{"compound": "α-Al2O3", "space_group": "R-3c", "system": "Ca on Al's site next to Zn on Al's site, charge -1, spin 1/2, about C1 symmetry, nucleus: Ca with 6 O at 2.08 to 2.34 Å, part of the defect, 4.11 Å from the atom with the most spin", "method": "DD-PBE0 on HSE06 geometries", "quadrupole coupling eQVzz/h of ⁴³Ca [MHz]": -4.75, "net spin on the atom (in its Voronoi cell) [electrons]": 0.014}
{"compound": "GaN(101̄0) surface with one NH₂ on every surface Ga atom and one H on every surface N atom", "system": "etch step *Ga + *NH + HF(g) + NH3(g) → *Ga-F + *NH-H + NH3(g) (HF splitting its H-F bond over Ga and NH, with NH3 as the proton's relay), supercell cross-section 0.99 nm²", "method": "r2SCAN+rVV10", "remark": "other bonds change too; the saddle covers only a later part of the step", "zero-point correction to the activation barrier (from an intermediate) [eV]": 0.01, "zero-point correction to the transition-state energy (relative to the separated reactants) [eV]": 0.07}
{"compound": "H₃PO₄-assisted hydrolysis of the Si-O bond of Si(C₆H₅)(OH)₂-OSiH₃ in water (cluster model of a low-k film or silane monolayer)", "system": "3 additional explicit H₂O, etchant at 1 mol L⁻¹, associative reaction path", "method": "LC-ωPBE-D3(BJ)/SMD//B3LYP-D4", "remark": "this method missed its lab check; the change with temperature is unreliable", "log10 of the Eyring rate per bond in s⁻¹ (80 °C, 1 mol/L of etchant)": -1.0, "log10 of the Eyring rate per bond in s⁻¹ (160 °C, 1 mol/L of etchant)": -0.7}
{"compound": "C-doped AlP (F-43m, 6.25% of Al sites substituted, 1.5×10²¹ cm⁻³)", "system": "neutral dopants in a periodic supercell, undoped r2SCAN lattice parameters, without SOC", "method": "HSE06 on r2SCAN geometries", "remark": "not checked against measurements; one dopant per cell can't show mixed charge states", "number of free carriers per dopant in the host's bands": 0.00}
{"compound": "2×1-reconstructed Ge(001), otherwise H-terminated", "system": "reaction SiCl4(g) → SiCl3* + Cl* (dissociative adsorption; SiCl3 goes to the Ge atom and Cl to the Sn atom) at neighbouring atoms of two dimers in one row (bare Ge and bare Sn), periodic surface cell, 2.56 nm²", "method": "r2SCAN+rVV10", "remark": "this method missed its lab check on barriers; a lower path may exist", "activation barrier (from the adsorbed state) [eV]": 0.52, "transition-state energy (relative to the separated reactants) [eV]": 0.06, "reverse barrier (from an intermediate) [eV]": 1.86, "overall barrier (largest rise from any state to a later one) [eV]": 0.52}
{"compound": "amorphous indium gallium oxide with an atomic In:Ga ratio of 1:1", "system": "O atom (bonded to 1 In and 2 Ga; 3.45 Å from the defect) at an O vacancy holding two H (charge 0; as two H on metals; the missing O was bonded to 2 In and 2 Ga; nearest metals Ga at 2.2 Å, Ga at 2.2 Å, In at 2.3 Å, In at 2.8 Å and In at 3.4 Å)", "method": "r²SCAN", "remark": "such values missed their lab check; a learned potential made the glass", "quadrupole coupling C_Q of ¹⁷O [MHz]": 5.40, "field-gradient asymmetry η": 0.20}
{"compound": "interstitial H near the interface of Al2O3 on Ge(001)", "system": "0.0 Å into the amorphous Al2O3 from interface 2, the lower (001) face of Ge against Al2O3, bonded to 1 O at charge +1, bonded to 1 Ge at charge -1", "method": "HSE06", "remark": "one site in one model; its depth differs with its charge", "net spin moment (charge state -1) [μB]": 0.00, "length of the H atom's shortest bond, to Ge (charge state -1) [Å]": 1.606, "intrinsic atomic orbital (IAO) charge of the H atom (charge state -1) [e]": -0.17}
{"compound": "thermal ALD of CoSi on Co/Si-terminated CoSi(100) from CoCp2, then SiH3CH3", "system": "doses: 10 Pa for 2 s then 100 Pa for 10 s, with 5 s purges", "method": "a mean-field microkinetic model on r2SCAN+rVV10//rev-vdW-DF2 (worse than guessing on published processes)", "remark": "this model missed its lab check; growth from the precursor alone may be false; the model has no sink for the precursor's carbon, so any that stays limits growth; the slab's lower magnetic state isn't used; no growth of CoSi, with solid SiC favoured; that may be false, as this functional puts deposition too far uphill", "net Co growth per cycle (400 °C) [atoms/nm²]": 0.00, "net Si growth per cycle (400 °C) [atoms/nm²]": 0.00}
{"compound": "clean Nb(110)", "system": "ordered monolayer of the thiol C4H10S (R-SH → RS* + ½ H2, R = butyl)", "method": "rev-vdW-DF2", "remark": "this kind of calculation missed its lab check", "packing density with the lowest energy per molecule (out of 3.72, 4.34 and 5.21) [molecules/nm²]": 3.72}
{"compound": "zinc-blende InP", "space_group": "F-43m", "system": "In on P's site, charge +1, spin 3/2, about Td symmetry, nucleus: P with 4 In at 2.55 to 2.56 Å, 8.38 Å from the atom with the most spin, mean of 12 alike", "method": "DD-PBE0 on HSE06 geometries", "remark": "the isotropic part lacks core polarization", "isotropic ³¹P hyperfine coupling a [MHz]": 6.80, "axial ³¹P hyperfine coupling b (A∥ = a + 2b) [MHz]": 1.84}
{"compound": "unsupported 6-cation-layer Hf₀.₅Zr₀.₅O₂ (001) slab cleaved from the antipolar Pbca phase", "system": "Miller indices referred to a 10.0 × 5.2 × 5.1 Å cell, alternating Hf and Zr planes, 5 H₂O adsorbed per 53 Å² cell on each surface", "method": "r2SCAN+rVV10", "remark": "not checked against measurements; the bare film is only metastable; some molecules are loosely bound and turn easily; sensitive to the arrangement of H", "change in ionisation energy from the bare film (from the bulk band edge, mean of both faces) [eV]": -0.78}
{"compound": "H interstitial near the a-Al₂O₃/β-Ga₂O₃(2̄01) interface", "system": "depth of 4.2 Å in amorphous Al₂O₃ from interface 2, 1 O neighbor(s) in charge state +1, 2 Al neighbor(s) in charge state -1", "method": "HSE06", "remark": "one site in one model; one charge is only metastable; its depth differs with its charge; this method missed its lab check; includes rebonding", "mass-weighted displacement ΔQ between the charge states (+1/-1) [amu^½ Å]": 7.0}
{"compound": "aqueous oxidation of the Si-Sb bond of SiH2(OH)-SbH2 (a cluster model of antimony-doped silicon) by ClO⁻", "system": "3 additional explicit waters, etchant concentration 1 mol L⁻¹, via a stepwise oxidation mechanism, not the lowest route located", "method": "ωB97M-V/C-PCM//B3LYP-D4", "remark": "this method missed its lab check; only the oxidant's O transfer was searched, and its Cl transfer may be much faster", "Gibbs energy barrier at 25 °C (largest rise from the reactants or any minimum reached first) [kJ/mol]": 33.0}
{"compound": "As-on-Al substitution close to the Al₂O₃/In₀.₅Ga₀.₅As(001) interface, In₀.₅Ga₀.₅As cation-terminated", "system": "1.5 Å into the amorphous Al2O3 from interface 1, the upper cation-terminated (001) face of In0.5Ga0.5As against Al2O3, at a site bonded to 4 O", "method": "r²SCAN", "remark": "one site in one model; one charge is only metastable; not converged with the cell's size; the same calculation in HSE06 missed its lab check", "transition level above valence band of In0.5Ga0.5As (0/-1) [eV]": 1.25}
{"compound": "the aqueous reaction HOOCCOOH + Ge(OH)3(OSiH3) → Ge(OH)3(OC(O)(C(O)(OH))) + SiH3(OH)", "system": "undissociated molecules at 1 mol/L in pure water, no explicit solvent", "method": "ωB97M-V/SMD//B3LYP-D4", "remark": "checked against only a few measurements", "Gibbs energy of reaction at 25 °C [kJ/mol]": 11.4, "electronic energy of reaction [kJ/mol]": 3.9}
{"compound": "Cl at a Si site of the coincidence interface joining the (110) face of tetragonal MoSi₂ to the (110) face of bcc Ta", "system": "1 solute per 1.06 nm², 3:7 surface unit cell match, twist angle 24.7°, Ta strain 1.4% and -3.1%", "method": "r²SCAN", "remark": "not checked against measurements; an idealized interface, with no sites tried inside the Ta; the conductor would break within itself first", "free-surface segregation energy from a substitutional site in bulk MoSi2 (negative if bound) (solute on the MoSi2 fracture surface) [eV]": -5.05}
{"compound": "reaction SiH3N(CH3)2* → N(CH3)2* + SiH3* on Si-terminated PtSi(011) (axes b < a < c) precovered with 3.8 PF3 per nm²", "system": "cell cross-section 1.58 nm^2", "method": "harmonic transition-state theory on RPBE//rev-vdW-DF2", "remark": "the layer rearranges into a lower form than its reference; the barrier may be far too high, as the path may not begin at the reactant's lowest pose; counts from the reactant's rearranged layer; the top may be too high, as its layer is in a higher form than the reactant's; may be too fast, as any rise to the separated fragments isn't counted; the reactant is unbound in this method, so this means little", "log10 of the forward rate constant in s⁻¹ (200 °C)": 3.0, "log10 of the forward rate constant in s⁻¹ (300 °C)": 4.7, "log10 of the forward rate constant in s⁻¹ (400 °C)": 5.9}
{"compound": "amorphous indium gallium zinc oxide with an atomic ratio of In:Ga:Zn = 2:1:3", "system": "O atom (bonded to 3 In and 1 Zn; 3.78 Å from the defect) at interstitial H (charge -1; as a hydroxyl; nearest metals Zn at 2.3 Å, Zn at 2.3 Å, Zn at 2.5 Å, Zn at 2.6 Å and Zn at 2.8 Å)", "method": "r²SCAN", "remark": "such values missed their lab check; a learned potential made the glass; metals trap two of the electrons, and in HSE06 such forms are almost never as stable as charge +1; includes a lasting rearrangement of the glass", "quadrupole coupling C_Q of ¹⁷O [MHz]": -2.31, "field-gradient asymmetry η": 0.61}
{"compound": "clean p(2×2)-reconstructed Si₀.₅Ge₀.₅(100) surface with asymmetric dimers", "system": "B atom (in BCl2; bonded to 2 Cl, and to Ge of the surface) of reacted BCl3 (split into BCl2 (on Ge) and Cl (on Si)), surface concentration Γ = 0.82 nm⁻²", "method": "r2SCAN+rVV10", "remark": "one random arrangement of the alloy; other products may be lower", "shortest bond length B-Cl [Å]": 1.74, "longest bond length B-Cl [Å]": 1.75, "bond length B-Ge (to the surface) [Å]": 2.05, "height above the adsorbate-free surface's top heavy atom [Å]": 1.5}
{"compound": "HfS2", "space_group": "P-3m1", "system": "1T polytype, in tension along [10-10], other stresses relaxed", "method": "r2SCAN+rVV10", "transverse strain (perpendicular to the load and to [-12-10], at 1% tensile strain) [%]": -0.2, "transverse strain (perpendicular to the load and to [-12-10], at 2.5% tensile strain) [%]": -0.5, "transverse strain (perpendicular to the load and to [-12-10], at 5% tensile strain) [%]": -1.0, "transverse strain (perpendicular to the load and to [-12-10], at 7.5% tensile strain) [%]": -1.6, "transverse strain (perpendicular to the load and to [-12-10], at 10% tensile strain) [%]": -2.4, "transverse strain (perpendicular to the load and to [-12-10], at 12.5% tensile strain) [%]": -3.2}
{"compound": "HfO2", "space_group": "Pca21", "system": "Mg on Hf's site, charge -1, spin 1/2, about C1 symmetry, nucleus: O with 2 Hf at 1.99 to 2.07 Å and 1 Mg at 2.15 Å, 2.67 Å from the atom with the most spin", "method": "HSE06", "remark": "this charge is never the stable one; the electron may be partly the host's own", "isotropic ¹⁷O hyperfine coupling a [MHz]": -6.21, "axial ¹⁷O hyperfine coupling b (A∥ = a + 2b) [MHz]": -6.40, "quadrupole coupling eQVzz/h of ¹⁷O [MHz]": -1.04, "field-gradient asymmetry η": 0.46, "net spin on the atom (in its Voronoi cell) [electrons]": 0.035, "net s spin on the atom (in its PAW sphere) [electrons]": 0.001}
{"compound": "simulation model 2 of a non-crystalline SiO₂ layer over non-crystalline InGaZnO₄", "system": "Si atom (bonded to 4 O at 1.60 to 1.64 Å; 3.4 Å from the defect's centre; 1.2 Å into the amorphous SiO2 from the interface) at an O vacancy (charge 0; 2.9 Å into the amorphous SiO2 from the interface) in a stack", "method": "HSE06 ΔSCF", "remark": "atoms' shifts narrowly missed their lab check; one small model of the interface; includes a wider rearrangement of the stack; atoms move off their sites; the carrier is trapped on other atoms nearby; the frozen core made Si's shifts 12% too large in test molecules", "core-level Si 2p binding-energy shift (relative to the same atom without the defect) [eV]": -0.62}
{"compound": "Al₃Ni₂", "space_group": "P3̄m1, trigonal", "system": "isolated [0001] wire in vacuum, 1.19 nm in diameter,, 40-atom Al₂₄Ni₁₆ repeat unit", "method": "PBEsol on rescaled r2SCAN geometries", "remark": "this method missed its lab check on elements' work functions", "work function [eV]": 4.56}
{"compound": "amorphous gallium zinc oxide with an atomic Ga:Zn ratio of 2:1", "system": "O atom (bonded to 3 Ga; 2.85 Å from the defect) at an O vacancy with one H 3.5 Å away (charge -1; as H on metal; the missing O was bonded to 2 Ga and 1 Zn; the metals nearest to the vacant site are Ga at 1.3 Å, Ga at 1.8 Å, Zn at 2.1 Å, Ga at 3.2 Å and Ga at 3.5 Å)", "method": "r²SCAN", "remark": "such values missed their lab check; a learned potential made the glass; metals trap two of the electrons", "quadrupole coupling C_Q of ¹⁷O [MHz]": 6.00, "field-gradient asymmetry η": 0.31}